Simulation summary

Calculations on interstitial Mo in monoclinic HfO2 in P21/c (net spin 1 μB at charge +5 and 2 μB at charge +4) with DFT-r2SCAN (remark: the spin is unsure; an unsure charge correction; this method missed its lab check) yield a (+4/+5) defect level above the top of the valence band of 0.70 eV and a (+4/+5) defect level below the bottom of the conduction band of 3.88 eV.

Calculations on a vacancy of Se in free-standing monolayer 2H-MoSe2 with rev-vdW-DF2 (remark: such values missed their lab check) yield a (−1/0) defect level above the top of the valence band of 1.36 eV, a (−1/0) defect level below the bottom of the conduction band of 0.14 eV and a CTL (0/-1) w.r.t. vacuum of -4.18 eV.

Calculations on O incorporated on the Sb sublattice (O_Sb) in AlSb with G0W0 from r2SCAN + r2SCAN+rVV10 relaxation energies (remark: spin-orbit coupling matters here, and is left out; a charge may not be stable; not converged with the cell's size; not checked against measurements) yield a (0/+1) defect level above the top of the valence band of 0.83 eV.

With DD-RSH-CAM, we obtain for a bismuth dopant on an aluminum site in AlAs (remark: spin-orbit coupling matters here, and is left out) a (+1/+2) defect level above the top of the valence band of 0.67 eV, a (+1/+2) defect level below the bottom of the conduction band of 1.57 eV, a (0/+1) defect level above the top of the valence band of 1.19 eV and a (0/+1) defect level below the bottom of the conduction band of 1.05 eV.

With r2SCAN with HSE06 band edges, we obtain for K incorporated on the C sublattice (K_C) in 3C-SiC in #216 a (+1/+2) defect level above the top of the valence band of 1.63 eV and a (+1/+2) defect level below the bottom of the conduction band of 0.60 eV.

With r2SCAN+rVV10+SOC, we obtain for C on Sn's site in free-standing monolayer 1T-SnS2 (remark: such values missed their lab check) a (0/+2) defect level above the top of the valence band of 0.37 eV, a (0/+2) defect level below the bottom of the conduction band of 1.59 eV and a CTL (+2/0) w.r.t. vacuum of -6.74 eV.

With DFT-HSE06, we obtain for a W interstitial defect (Wᵢ) in GaAs (lowest-energy configuration for each charge state) a (+1/+2) defect level above the top of the valence band of 0.47 eV, a dε(+2/+1)/dP, referenced to the VBM of -24 meV/GPa and a d[EC − ε(+2/+1)]/dP of 141 meV/GPa.

With PBEsol on r2SCAN geometries, we obtain for an extra Ga atom in amorphous Si4O5N2 (mean over cells' lowest sites) (remark: not checked against measurements; a learned potential made the glass; charge or spin leaves the guest in some cells) a (+1/+2) defect level above the top of the valence band of 0.06 eV.

Calculations on a vacancy–S defect pair (V_O–S_O) in quartz (SiO₂) in #154 (μ_tot(q = -1) = 1 μB, μ_tot(q = -2) = 0 μB, q = -1 in a metastable atomic configuration) with HISS (remark: the same atoms are lower as another defect; it has rearranged away from the named sites; this method missed its lab check) yield a (−2/−1) defect level above the top of the valence band of 7.83 eV and a (−2/−1) defect level below the bottom of the conduction band of 1.14 eV.

With r2SCAN+rVV10 on r2SCAN geometries, we obtain for an extra Y atom in amorphous Si4O5N2 (mean over cells' lowest sites) (remark: not checked against measurements; a learned potential made the glass; an electronic state is unsure) a (0/+1) defect level above the top of the valence band of 2.46 eV.

With DFT-r2SCAN, we obtain for a vacancy–F defect pair (V_O–F_O) in cubic Sc₂O₃ in #206 (lowest-energy configuration for each charge state) (remark: its two charges lie on unlike sites or axes; not checked against measurements) a (0/+1) defect level above the top of the valence band of 4.19 eV, a dε(+1/0)/dP, referenced to the VBM of 9 meV/GPa and a d[EC − ε(+1/0)]/dP of 0 meV/GPa.

Calculations on Ge incorporated on the Ba sublattice (Ge_Ba) in tetragonal BaTiO₃ in #99 with DD-RSH-CAM (remark: the perfect host is probably unstable at 0 K; a charge may not be stable) yield a (+1/+2) defect level above the top of the valence band of 2.42 eV, a (+1/+2) defect level below the bottom of the conduction band of 1.93 eV, a (0/+1) defect level above the top of the valence band of 2.49 eV and a (0/+1) defect level below the bottom of the conduction band of 1.86 eV.